DFT results

C₁₁H₁₇NO₉Zn (P1, no. 1) was studied in r2SCAN+rVV10, where its average partial charge on nitrogen by Bader partitioning equals -1.32 e, its average partial charge on hydrogen by Bader partitioning equals 0.36 e, its average partial charge on zinc by Bader partitioning equals 1.42 e, its average partial charge on carbon by Bader partitioning equals 0.47 e and its average partial charge on oxygen by Bader partitioning equals -1.26 e.
Within DFT-r2SCAN, ZrNb₃In₂C₂ (P3m1, no. 156) is found to have a Zr-4d N(E_F) per eV per Zr atom of 0.45, a Nb-4d N(E_F) per eV per Nb atom of 0.56, an In-5s N(E_F) per eV per In atom of 0.009, an In-5p N(E_F) per eV per In atom of 0.15 and a C-2p N(E_F) per eV per C atom of 0.059.
NaSrFeH₆ (F4̄3m, no. 216) was studied in DFT-HSE06, where its calculated band gap equals 3.4 eV.
Within DFT-r2SCAN, Sm₃NiGaS₇ (P6₃, no. 173) is found to have a 5d-projected electron count per Sm site in the occupied bands of 1.8, a 3d-projected electron count per Ni site in the occupied bands of 8.5, an occupied Ni 3d band centre relative to the VBM of -2.21 eV, a 4s-projected electron count per Ga site in the occupied bands of 0.9, an occupied Ga 4s band centre relative to the VBM of -7.85 eV and a 4p-projected electron count per Ga site in the occupied bands of 1.7.